DFT results

With WC, we obtain for a (11-20)-oriented SrAl2Si2 surface [P-3m1, trigonal] (t_film = 12.5 Å) a conduction band minimum below the vacuum level of 3.47 eV.

With r2SCAN+D3(BJ), we obtain for a (11-20)-oriented MgGeN2 surface [P3m1, trigonal] (t_film = 8.1 Å) a conduction band minimum below the vacuum level of 3.86 eV.

Calculations on a (100)-oriented ordered Cd0.2Zn0.8Se surface [I-4m2, tetragonal] (t_film = 4.1 Å) with DFT (LDA) yield a conduction band minimum below the vacuum level of 3.54 eV.

With HSE06@PBE, we obtain for a (0001)-oriented β-Ge3N4 surface [P6_3/m, hexagonal] (t_film = 7.7 Å) a conduction band minimum below the vacuum level of 4.73 eV.

With DFT (LDA), we obtain for a thin film exposing the (100) face of Ga2O3 (thickness ≈ 12 Å) a conduction band minimum below the vacuum level of 5.40 eV.

Calculations on a (11-20)-oriented AlVC2 surface [P3m1, trigonal] (t_film = 8.5 Å) with DFT-PBE yield a conduction band minimum below the vacuum level of 4.06 eV.

Calculations on a thin film exposing the (100) face of ordered Zr0.5Ti0.5O2 (approx. thickness 10 Å, Se instead of the outermost O) with DFT-PBEsol yield a conduction band minimum below the vacuum level of 4.80 eV.

With HSE06@PBE, we obtain for the (11-20) surface of GeSi3 [R3m] (5.8 Å film, hydrogen-capped) a conduction band minimum below the vacuum level of 3.02 eV.